MgHgI2, (11-20) film, about 8 Å thick (on the ordered crystal's own axes) by rMS-RPBEl => VBM depth below vacuum 5.05 eV
Li2SiO3 (space group Cmc21), (110) surface, 4.7 Å film by r²SCAN+D3(BJ) => VBM depth below vacuum 5.90 eV